Simulation summary

## P-doped silica glass (PSG, atomic P/Si = 1/8, Si32P4O74 supercell), reaction Si-O + CH3OH → Si-OCH3 + H-O of one molecule with one Si-O bond, for one representative 1.62 Å Si–O bond, attacked Si coordinated by 4 O, leaving O by 2 Si, Si–O–Si angle 131°
r2SCAN+rVV10 results
remark: this method missed its lab check on reaction energies; the glass is a bond-switching model
energy of the product minus that of the free molecule plus the empty glass: 0.51 eV

## reaction Ti(N(CH3)2)2(NH3)(Cp)* → Ti(HN(CH3)2)(N(CH3)2)(NH2)(Cp)* on N/Ti-terminated TiN(100)
RPBE//rev-vdW-DF2 results
remark: this method puts whole depositions too far uphill
ΔE_rxn (species adsorbed separately): -0.19 eV

## reaction Ru(Me-amd)2(CO)2* → Ru(CH3NC(CH3)NCH2)(Me-amd)(CO)2* + H* on Ru(0001) precovered with 12.6 Si per nm², 1.59 nm² cell, Me-amd: N,N'-dimethylacetamidinate
r2SCAN+rVV10//rev-vdW-DF2 results
remark: this method puts whole depositions too far uphill; the surface itself rearranges; an adsorbed state may be short-lived; the layer rearranges into a higher form than its reference, and a lower one may exist; the layer has a lower arrangement that the search missed; the search may have missed a lower arrangement of the layer
ΔE_rxn (species adsorbed separately): -3.21 eV

## amorphous GeS2, reaction Ge-S + NH3 → Ge-NH2 + H-S of one molecule with one Ge-S bond, lowest found in a search over such bonds
PBE0-D3(BJ) on r2SCAN+rVV10 geometries results
remark: the same calculation in r2SCAN+rVV10 missed its lab check on reaction energies; a learned potential made the glass; includes a settling of the glass itself
energy of the product minus that of the free molecule plus the empty glass: -0.98 eV

## CH3CH(CH2)CH3* → CH3C(CH2)CH3* + H* on D0₂₃-ZrAl3(110), Al-terminated
rev-vdW-DF2 results
remark: not checked against measurements
ΔE_rxn (species adsorbed separately): 0.12 eV

## the reaction OC(O)CC(O)O* → CC(O)O* + CO2* on Ir(100)
r2SCAN+rVV10//rev-vdW-DF2 results
remark: not checked against measurements
ΔE_rxn (species adsorbed separately): 0.26 eV

## elementary step CH3C(CH2)CH3* → CH3C(CH2)CH2* + H* at the Al/Ru-terminated (110) surface of RuAl
r2SCAN+rVV10//rev-vdW-DF2 results
remark: not checked against measurements; the slab's lower magnetic state isn't used
ΔE_rxn (species adsorbed separately): -0.61 eV

## α-cristobalite SiO2(101) with 4.9 single silanols per nm², reaction O-Si(OEt)3* + NH2 → O-Si(OEt)2(OCHMe)* + NH3 (hydrogen abstraction by a radical; following O-H* + Si(OEt)4 → O-Si(OEt)3* + EtOH; the grafted Si is bonded to one O of the surface), 1.63 nm² cell
HSE06-D3(BJ)//r2SCAN+rVV10 with a CCSD(T) cluster correction results
remark: not checked against measurements
energy of the separated products relative to the separated reactants: -0.38 eV
ΔE (separated reactants → adsorbed products, before desorption): -0.62 eV
ΔE_des (gaseous product): 0.24 eV